DFT results

m-HfO$_{2}$(001), aminated, with bridging NH$_{2}$ and bridging OH densities of 3.8 and 3.8 per nm² respectively, band of the rock of NH2 bonded to two Hf (2 modes per cell) at the reacting site before the step N-H* + MoO2Cl2 → N-MoO2Cl* + HCl, lateral cell size 1.1 nm² by r2SCAN+rVV10 (remark: such values missed their lab check in r2SCAN+rVV10) -> harmonic wavenumber (intensity-weighted mean) 583 cm-1
α-cristobalite SiO$_{2}$(101) surface with 4.9 single silanol groups per nm², band of the O-H stretch of weakly hydrogen-bonded OH bonded to Si (one mode per cell) at the reacting site before the step O-MoOCl3* + H2S → O-MoOCl2(SH)* + HCl (earlier: MoOCl4 binds at O-H and loses Cl as HCl), lateral cell size 1.6 nm² by GGA-PBEsol -> mean length of the stretching bonds 0.974 Å